DFT results

SiMe3(OMe) adsorbed on dried amorphous SiO2, with strained, exposed Si and 1.4 free OH per nm² (coverage 0.69 per nm², intact) was studied in ωB97M-V//r2SCAN+rVV10 (remark: the same calculation in r2SCAN+rVV10 missed its lab check; one small patch, and a learned potential made the glass; the surface is metastable, as it has a lower form), where its adsorption energy (negative if bound) equals -1.59 eV. Within r2SCAN+rVV10, H2S adsorbate on a bare silicon (100) substrate, p(2×2) buckled-dimer surface (0.85 intact molecules per nm²) (remark: this method missed its lab check; at best metastable, as a reacted form is lower in r2SCAN+rVV10) is found to have an adsorption energy (negative if bound) of -1.01 eV.